First-principles data

formula, case, theory, remark, result
a shorted capacitor of polar (Pca21) HfO2 (001) between Mo(110) electrodes, "8 cation planes thick, bcc Mo strained to fit the film, abrupt single-domain model, polarization counted from cubic fluorite, with 1/2 O added for each outermost cation at its top interface, polarized toward the top interface, at the interface that the polarization points away from", r2SCAN+rVV10, not checked against measurements, interfacial separation (outermost film cations to first electrode plane) 2.78 angstrom; vertical buckling in the electrode's terminating layer at the interface 0.29 angstrom; electrode Bader charge (half nearest the interface) 3.03 e/nm²; mean Bader charge q_Bader of the film's outermost O -1.24 e; maximum height of the film's O atoms above its outermost cation plane 1.46 angstrom
"MFM capacitor at V = 0 (film: Pca21 HfO2 (001), both electrodes: W (110))", "8 cation planes thick, bcc W strained to fit the film, abrupt single-domain model, polarization counted from cubic fluorite, with 1/2 N added for each outermost cation at its top interface, polarized toward the top interface, at the interface that the polarization points away from", r2SCAN+rVV10, not checked against measurements, interfacial separation (outermost film cations to first electrode plane) 2.79 angstrom; vertical buckling in the electrode's terminating layer at the interface 0.24 angstrom; electrode Bader charge (half nearest the interface) 3.21 e/nm²; mean Bader charge q_Bader of the film's outermost O -1.25 e; maximum height of the film's O atoms above its outermost cation plane 1.47 angstrom
"MFM capacitor at V = 0 (film: Pca21 Hf0.5Zr0.5O2 (111), both electrodes: Ru (0001))", "6 cation planes thick, ordered alloy, hcp Ru strained to fit the film, abrupt single-domain model, polarization counted from cubic fluorite, with Ge in place of all the outermost cations at its top interface, polarized away from the top interface, at the interface that the polarization points toward", r2SCAN+rVV10, not checked against measurements, interfacial separation (outermost film cations to first electrode plane) 2.84 angstrom; vertical buckling in the electrode's terminating layer at the interface 0.17 angstrom; electrode Bader charge (half nearest the interface) -0.52 e/nm²; mean Bader charge q_Bader of the film's outermost O -1.27 e; maximum height of the film's O atoms above its outermost cation plane 0.82 angstrom
short-circuited TiN(111)/Pca2_1-ZrO2(001)/TiN(111) heterostructure with each electrode terminated by its Ti plane, "8 cation planes thick, rock-salt TiN strained to fit the film, abrupt single-domain model, polarization counted from cubic fluorite, with 1/2 O removed and 1/2 F added for each outermost cation at its top interface, polarized away from the top interface, at the interface that the polarization points toward", r2SCAN+rVV10, not checked against measurements; the film reconstructed here, interfacial separation (outermost film cations to first electrode plane) 2.60 angstrom; vertical buckling in the electrode's terminating layer at the interface 0.28 angstrom; electrode Bader charge (half nearest the interface) 5.69 e/nm²; mean Bader charge q_Bader of the film's outermost O -1.42 e; maximum height of the film's O atoms above its outermost cation plane 1.51 angstrom
a shorted capacitor of tetragonal (P4mm) KNbO3 (001) between Au(001) electrodes, "16 cation planes thick, ending in NbO2 below and KO above, fcc Au strained to fit the film, abrupt single-domain model, polarized toward the top interface, reached by spontaneous reversal from the opposite polarity, at the interface that the polarization points toward", r2SCAN+rVV10, not checked against measurements, interfacial separation (outermost film cations to first electrode plane) 2.95 angstrom; vertical buckling in the electrode's terminating layer at the interface 0.25 angstrom; electrode Bader charge (half nearest the interface) -0.02 e/nm²; mean Bader charge q_Bader of the film's outermost O -1.13 e; maximum height of the film's O atoms above its outermost cation plane -0.04 angstrom
"wurtzite Al0.67Sc0.33N(0001) grown on Mo(110) and capped with Al(111), under short-circuit conditions", "8 cation planes thick, ordered alloy with zigzag chains of the rarer cation, bcc Mo and fcc Al strained to fit the film, abrupt single-domain model, polarized away from the top interface, at the interface that the polarization points away from", r2SCAN+rVV10, not checked against measurements; an electrode reconstructed, interfacial separation (outermost film cations to first electrode plane) 2.59 angstrom; vertical buckling in the electrode's terminating layer at the interface 0.86 angstrom; electrode Bader charge (half nearest the interface) 5.79 e/nm²; mean Bader charge q_Bader of the film's outermost N -2.28 e; maximum height of the film's N atoms above its outermost cation plane 0.58 angstrom
a shorted capacitor of wurtzite Zn0.67Mg0.33O (0001) between W-ended WN(0001) electrodes, "8 cation planes thick, ordered alloy with zigzag chains of the rarer cation, NiAs-type WN strained to fit the film, single domain, at the interface that the polarization points away from", r2SCAN+rVV10, not checked against measurements; an interface reacted, interfacial separation (outermost film cations to first electrode plane) 2.59 angstrom; vertical buckling in the electrode's terminating layer at the interface 0.20 angstrom; electrode Bader charge (half nearest the interface) 6.72 e/nm²; mean Bader charge q_Bader of the film's outermost O -1.27 e; maximum height of the film's O atoms above its outermost cation plane 1.32 angstrom
"tetragonal-phase (P4mm) BaTiO3 (001) capacitor with a SrO-ended SrRuO3(001) lower electrode and an Au(001) upper electrode, shorted", "17 cation planes thick, ending in TiO2, cubic perovskite SrRuO3 and fcc Au strained to fit the film, abrupt single-domain model, polarized away from the top interface, reached by spontaneous reversal from the opposite polarity, at the interface that the polarization points toward", r2SCAN+rVV10, not checked against measurements, interfacial separation (outermost film cations to first electrode plane) 1.87 angstrom; vertical buckling in the electrode's terminating layer at the interface 0.13 angstrom; electrode Bader charge (half nearest the interface) 0.55 e/nm²; mean Bader charge q_Bader of the film's outermost O -1.32 e; maximum height of the film's O atoms above its outermost cation plane -0.10 angstrom